Calculated properties

1. WAs2 in C2/m, Re substituting for W, 1 in 12: r2SCAN+SOC near-Fermi-level density of states (DOS, window half-width ≈ 0.4 eV) 0.360 states/eV per atom
2. tetragonal Al3Rh in P42/mnm: BEEF-vdW near-Fermi-level density of states (DOS, window half-width ≈ 0.4 eV) 0.224 states/eV per atom